[SCAN] hexagonal Mg4AsBr3Cl2 (No. 189): energy of mixing from Mg4AsCl5 and Mg4AsBr5 in the P-62m structure = -6.931 meV/atom